According to PET-MAD-S 1.6 (machine-learned potential), Cl3 H1 Rb4 (#123) has a V/N of 34.8 Å³ per atom.
At the DFT-PBE level, C3 Ta2 V1 (#164) (uniaxial strain ∥ [0001]: -2.4%) shows a calculated bandgap energy of 0.00 eV.
According to SevenNet-0 (machine-learned potential), Cr1 N3 Ti2 (#71) has a V/N of 9.3 Å³ per atom.
According to PBE+U, GdCu5In (Pnma) has an E_form of -0.21 eV per atom.
At the HSE06@PBE level, ZrHfO4 (P21/m) (at 6 GPa) shows a calculated minimum direct band gap of 6.381 eV.
According to DFT-PBE, HfGeSi4N8 (I-4) (+1.5% uniaxial strain along [001], other dimensions held) has an average electron effective mass of 0.53 m_e.
At the DFT-PBE level, As1 In3 P2 (#9) (uniaxial strain ∥ [001]: +0.5%) shows a calculated bandgap energy of 0.30 eV.
According to DFT-PBE, Nb1 O4 Ru1 (#65) has an a-axis length of 6.699 angstrom, a unit cell dimension b of 6.737 angstrom, a unit-cell parameter c of 3.046 angstrom, a density of 6.232 g/cm3, a mean NN distance of 2.014 angstrom and a distance from oxygen to the closest atom in its first coordination shell of 2.006 angstrom.
At the PBE+D3(BJ) level, Bi2 I1 Te1 (#166) (biaxially strained by +1.5% in the (0001) plane) shows an energy difference ΔE with respect to the unstrained lattice of 2.404 meV atom⁻¹ and a mean in-plane stress σ∥ (positive = tensile) of 0.685 GPa.
At the DFT (LDA) level, Ba2FeWO6 (Fm-3m) shows a calculated bandgap energy of 0.00 eV.
At the PET-MAD-S 1.6 (machine-learned potential) level, C1 Ge1 Sn2 (#8) shows an E_form of 0.88 eV per atom.
According to DFT-r2SCAN, Si4 Ti2 V1 Zr1 (#47) (at a pressure of 20 GPa) has an electronic density of states near the Fermi level (within about 0.2 eV) of 0.501 states/eV per atom.
At the PET-OMat-S (machine-learned potential) level, CuNb (Pm-3m) shows an elastic tensor component C11 of 135.0 GPa, an elastic tensor component C12 of 170.9 GPa and an elastic tensor component C44 of 61.49 GPa.
According to DFT (LDA), Al1 In1 P2 (#160) (uniaxial strain ∥ [11-20]: +2.4%) has an average electron effective mass of 0.38 m_e.
At the DFT (LDA) level, AuAg3 (Cmmm) (-1.5% uniaxial strain along [001]) (remark: doubtful) shows a mean carrier speed at the Fermi energy of 11.71 10⁵ m/s.
At the PET-OMAD-S (machine-learned potential) level, C1 N1 Zr3 (#161) (remark: without LO-TO splitting) shows an ω_max(Γ) of 575 1/cm.